Calculated properties

crystal, symmetry, method, result
Y2Co3Ge, R-3m, HSE06, C33 241.5 GPa; C44 24.06 GPa; highest Γ-point phonon frequency of the simulation cell 301.5 cm⁻¹; VRH Poisson's ratio 0.339; longitudinal acoustic velocity (polycrystalline average) 5.026 km/s; transverse acoustic velocity vT in polycrystalline form 2.482 km/s
Ta2Mo2CN, P-3m1, PBEsol, "C33 462.4 GPa; C44 123.4 GPa; polarization-averaged intraband plasma energy 4.994 eV; basal-plane Drude plasma energy ħω_p 5.210 eV; c-axis unscreened plasma energy 4.530 eV; product of resistivity and electron mean free path, averaged over directions 10.08 10⁻¹⁶ Ω m²"
TaTi3C2N2, I4/mmm, PBEsol, C33 660.7 GPa; C44 188.6 GPa; VRH Poisson's ratio 0.211; longitudinal acoustic velocity (polycrystalline average) 8.654 km/s; transverse acoustic velocity vT in polycrystalline form 5.236 km/s; elastic Debye temperature θD 802.6 K
NaAlAsH, P63mc, CAM-B3LYP, C33 45.13 GPa; C44 18.32 GPa; VRH Poisson's ratio 0.224; longitudinal acoustic velocity (polycrystalline average) 5.175 km/s; transverse acoustic velocity vT in polycrystalline form 3.087 km/s; elastic Debye temperature θD 383.4 K